First-principles data

| compound | space group | theory | bulk modulus B [GPa] |
|---|---|---|---|
| Y3Sc3PtSi2 | P-62m | DFT (PBEsol) | 85 |
| CsRb3Br8 | Cm | DFT (PBEsol) | 10 |
| Ag3 Pd1 Ta2 | Pm, monoclinic | DFT (PBEsol) | 184 |
| Al3 As1 Sb2 | Cm, monoclinic | DFT (PBEsol) | 58 |